Calculations on a single cobalt atom on the (111) face of iridium (prior to any reaction with the substrate) with r²SCAN+rVV10 (remark: this method missed its lab check) yield a binding energy against the free atom (positive if bound) of 4.08 eV.

Calculations on a single Rh adatom on bare wurtzite ZnO(10-10) (prior to any reaction with the substrate) with PBEsol (remark: the same calculation in r2SCAN+rVV10 missed its lab check) yield a binding energy against the free atom (positive if bound) of 2.75 eV.

With r²SCAN+rVV10, we obtain for Ta_1 on monolayer WSe2 (prior to any reaction with the substrate) (remark: this method missed its lab check; rests on an intact structure that is metastable against reacting with the surface) a binding energy against the free atom (positive if bound) of 1.98 eV.

Calculations on an In adatom on bare GaN(10-10) (prior to any reaction with the substrate) with HSE06+D3(BJ)//r²SCAN+rVV10 (remark: the same calculation in r2SCAN+rVV10 missed its lab check; the program warned about an electronic state) yield a binding energy against the free atom (positive if bound) of 2.30 eV.

With r²SCAN+rVV10, we obtain for a single gold atom on the (0001) face of ruthenium (prior to any reaction with the substrate) (remark: this method missed its lab check; the program warned about an electronic state) a binding energy against the free atom (positive if bound) of 3.75 eV.

Calculations on a single tungsten adatom on the (111) surface of TiN with a full monolayer of fluorine where the next nitrogen layer would be (prior to any reaction with the substrate) with PBEsol (remark: the same calculation in r2SCAN+rVV10 missed its lab check; rests on an intact structure that is metastable against reacting with the surface; an idealized termination) yield a binding energy against the free atom (positive if bound) of 0.08 eV.

With rev-vdW-DF2, we obtain for one Ir adatom on the clean monoclinic HfO2(-111) surface (prior to any reaction with the substrate) (remark: the same calculation in r2SCAN+rVV10 missed its lab check; rests on an intact structure that is metastable against reacting with the surface) a binding energy against the free atom (positive if bound) of 3.07 eV.

Calculations on a single Mo adatom on α-cristobalite SiO2(101) with 4.9 single silanols per nm² (prior to any reaction with the substrate) with HSE06+D3(BJ)//r²SCAN+rVV10 (remark: the same calculation in r2SCAN+rVV10 missed its lab check; rests on an intact structure that is metastable against reacting with the surface; the program warned about an electronic state) yield a binding energy against the free atom (positive if bound) of 0.47 eV.

Calculations on a single Rh adatom on bare ZrN(100) (unreacted with the surface) with PBEsol (remark: the same calculation in r2SCAN+rVV10 missed its lab check) yield a binding energy against the free atom (positive if bound) of 5.23 eV.

Calculations on a single W adatom on bare α-Al2O3(0001) (unreacted with the surface) with r²SCAN+rVV10 (remark: this method missed its lab check) yield a binding energy against the free atom (positive if bound) of 2.24 eV.

With HSE06+D3(BJ)//r²SCAN+rVV10, we obtain for a single Ru adatom on monolayer MoS2 (unreacted with the surface) (remark: the same calculation in r2SCAN+rVV10 missed its lab check) a binding energy against the free atom (positive if bound) of 2.71 eV.

With rev-vdW-DF2, we obtain for a single Cu adatom on Si0.5Ge0.5(100)-(2×1), with one H on each dimer atom (prior to any reaction with the substrate) (remark: the same calculation in r2SCAN+rVV10 missed its lab check; an atom lies within the surface) a binding energy against the free atom (positive if bound) of 1.74 eV.

With PBEsol, we obtain for a single aluminum atom on the (111) face of platinum (prior to any reaction with the substrate) (remark: the same calculation in r2SCAN+rVV10 missed its lab check) a binding energy against the free atom (positive if bound) of 5.18 eV.

With HSE06+D3(BJ)//r²SCAN+rVV10, we obtain for an individual iridium atom adsorbed on Si(110) whose outermost atoms are each terminated by one hydrogen atom (adsorbate–surface reactions permitted) (remark: the same calculation in r2SCAN+rVV10 missed its lab check; it reacts with the surface, and a lower structure may well be missing) a binding energy against the free atom (positive if bound) of 5.14 eV.

With PBEsol, we obtain for a single silver atom on the (0001) face of titanium (prior to any reaction with the substrate) (remark: the same calculation in r2SCAN+rVV10 missed its lab check; the program warned about an electronic state; the slab's magnetism may be an artefact) a binding energy against the free atom (positive if bound) of 3.29 eV.

With r²SCAN+rVV10, we obtain for a single copper atom on the (110) face of molybdenum (prior to any reaction with the substrate) (remark: this method missed its lab check) a binding energy against the free atom (positive if bound) of 3.75 eV.

With HSE06+D3(BJ)//r²SCAN+rVV10, we obtain for a Mo adatom on bare MgO(100) (prior to any reaction with the substrate) (remark: the same calculation in r2SCAN+rVV10 missed its lab check) a binding energy against the free atom (positive if bound) of 0.84 eV.

Calculations on an individual platinum adatom on the surface of monolayer 1T-SnS2 (adsorbate–surface reactions permitted) with rev-vdW-DF2 (remark: the same calculation in r2SCAN+rVV10 missed its lab check; it reacts with the surface, and a lower structure may well be missing; the program warned about an electronic state) yield a binding energy against the free atom (positive if bound) of 5.06 eV.

With r²SCAN+rVV10, we obtain for a Ta adatom on bare TiC(100) (prior to any reaction with the substrate) (remark: this method missed its lab check) a binding energy against the free atom (positive if bound) of 5.70 eV.

With r²SCAN+rVV10, we obtain for one Ta atom adsorbed on clean p(2×2)-reconstructed Ge(100) with asymmetric dimers (adsorbate–surface reactions permitted) (remark: this method missed its lab check; may include a change of the surface itself; it reacts with the surface, and a lower structure may well be missing) a binding energy against the free atom (positive if bound) of 6.78 eV.

Calculations on Cu_1 on monolayer WS2 (prior to any reaction with the substrate) with rev-vdW-DF2 (remark: the same calculation in r2SCAN+rVV10 missed its lab check) yield a binding energy against the free atom (positive if bound) of 1.12 eV.

With r²SCAN+rVV10, we obtain for an individual tungsten adatom on the surface of monolayer 1T-HfS2 (prior to any reaction with the substrate) (remark: this method missed its lab check) a binding energy against the free atom (positive if bound) of 4.34 eV.

Calculations on a single Mo adatom on θ-TaN(0001), with a full layer of NH in the places of the next N (unreacted with the surface) with RPBE (remark: the same calculation in r2SCAN+rVV10 missed its lab check; rests on an intact structure that is metastable against reacting with the surface; an idealized termination) yield a binding energy against the free atom (positive if bound) of 2.13 eV.

With HSE06+D3(BJ)//r²SCAN+rVV10, we obtain for a single Au adatom on 4H-SiC(0001), with one H on each top Si atom (including any reaction with the surface) (remark: the same calculation in r2SCAN+rVV10 missed its lab check; it reacts with the surface, and a lower structure may well be missing) a binding energy against the free atom (positive if bound) of 1.00 eV.